We ran r2SCAN+rVV10 on a single N adatom on Pt(111) (remark: the program warned about an electronic state) and found that its adatom–Pt bond length (shortest) at the most stable site is 1.93 angstrom, its perpendicular height over the clean surface's highest atom, in the most favorable site is 1.03 angstrom, its Bader partial charge at the energetically preferred site is -0.64 e, its Hirshfeld spin moment (absolute value) of the adsorbed atom at its global-minimum adsorption site is 0.00 Bohr magnetons and its E_hcp − E_fcc is 0.249 eV.